Computed values

When a neutral N vacancy in Ti4C3N (Pm-3m) (N-rich conditions) is calculated with DFT (r2SCAN), the formation energy is 3.03 eV. We ran r2SCAN+rVV10 on a neutral O vacancy in Fe2C7O7S2 (Pnma) (O-rich) and found that its formation energy is 4.40 eV. When a neutral O vacancy in Tb2Ge2O7 (terbium pyrogermanate) (P4_12_12) (O-rich conditions) is calculated with DFT (r2SCAN), the formation energy is 3.83 eV. When a neutral Si vacancy in Si2AsH4 (R-3) (Si-rich) is calculated with r2SCANh, the formation energy is 0.19 eV. We ran r2SCAN+U on a neutral O vacancy in MnHfO3 (R-3) (O-rich conditions) and found that its formation energy is 6.68 eV. When a neutral C vacancy in HfV2C2 (R-3m) (C-rich conditions) is calculated with DFT (r2SCAN), the formation energy is 2.39 eV. We ran DFT (r2SCAN) on a neutral Se vacancy in KPdSe (P2_1/c) (Se-rich conditions) and found that its formation energy is 3.33 eV. We ran r2SCAN+rVV10 on a neutral I vacancy in Er2CoSbI2 (P3m1) (I-rich conditions) and found that its formation energy is 3.37 eV. When a neutral Nb vacancy in Nb3Ge (niobium-germanium) (P4_2/n) (Nb-rich conditions) is calculated with DFT (r2SCAN), the formation energy is 2.61 eV. When a neutral Cd vacancy in Cd4Te3S (R3m) (Cd-rich) is calculated with r2SCAN+rVV10, the formation energy is 2.36 eV. We ran r2SCAN+rVV10 on a neutral Hg vacancy in LiHg2GaTe4 (I-4) (Hg-rich conditions) and found that its formation energy is 1.77 eV. We ran DFT (r2SCAN) on a neutral O vacancy in cubic lutetium pyrogermanate (O-rich conditions) and found that its formation energy is 5.28 eV. When a neutral Zn vacancy in ZnBeS2 (Pmc2_1) (Zn-rich conditions) is calculated with DFT (r2SCAN), the formation energy is 4.53 eV. We ran r2SCANh on a neutral Si vacancy in Si3C3H4 (Imm2) (Si-rich conditions) and found that its formation energy is 0.22 eV. We ran r2SCAN+rVV10 on a neutral Sr vacancy in Sr3As8Te3 (Pmn2_1) (Sr-rich conditions) and found that its formation energy is 5.71 eV. When a neutral O vacancy in Ba2SrLa2Cu2Ti3O15 (Pma2) (O-rich conditions) is calculated with r2SCAN+U, the formation energy is 0.27 eV. We ran DFT (r2SCAN) on a neutral O vacancy in Mg3WO6 (R3) (O-rich conditions) and found that its formation energy is 6.24 eV. We ran DFT (r2SCAN) on a neutral N vacancy in Li5CoN3 (Imm2) (N-rich conditions) and found that its formation energy is 0.60 eV. When a neutral O vacancy in Cd2Ir2O7 (Fd-3m) (O-rich) is calculated with DFT (r2SCAN), the formation energy is 1.61 eV. When a neutral O vacancy in NASICON-type NaTi2(AsO4)3 (O-rich conditions) is calculated with DFT (r2SCAN), the formation energy is 2.28 eV. We ran DFT (r2SCAN) on a neutral N vacancy in CrMoN2 (P6_3/mmc) (N-rich conditions) and found that its formation energy is 1.12 eV. When a neutral C vacancy in Zr4InC2 (P63/mmc) (C-rich) is calculated with DFT (r2SCAN), the formation energy is 3.38 eV. When a neutral O vacancy in bixbyite indium sesquioxide (Ia-3) (O-rich conditions) is calculated with DFT (r2SCAN), the formation energy is 4.04 eV. We ran r2SCAN+rVV10 on a neutral S vacancy in K3Sr16Sm5SbAsS22 (P1) (S-rich conditions) and found that its formation energy is 5.14 eV. We ran r2SCAN+U on a neutral O vacancy in LaBi11W4Te4O42 (P1) (O-rich conditions) and found that its formation energy is 1.56 eV. When a neutral O vacancy in BaLaNiPaO6 (Pc) (O-rich conditions) is calculated with r2SCAN+U, the formation energy is 6.12 eV. We ran r2SCAN+rVV10 on a neutral Te vacancy in BaCaYCuTeSe3 (Cmc2_1) (Te-rich conditions) and found that its formation energy is 4.13 eV. We ran DFT (r2SCAN) on a neutral O vacancy in VSbO5 (P2_12_12_1) (O-rich conditions) and found that its formation energy is 2.76 eV. We ran DFT (r2SCAN) on a neutral N vacancy in Li6HfZr2N6 (P-31m) (N-rich) and found that its formation energy is 4.55 eV. We ran DFT (r2SCAN) on a neutral S vacancy in TlBi4In7S18 (Pm) (S-rich conditions) and found that its formation energy is 0.60 eV. When a neutral O vacancy in MgTiGe3O9 (P-1) (O-rich conditions) is calculated with DFT (r2SCAN), the formation energy is 4.63 eV. When a neutral V vacancy in V3(PO4)2 (Cmc21) (V-rich) is calculated with r2SCAN+U, the formation energy is 0.60 eV.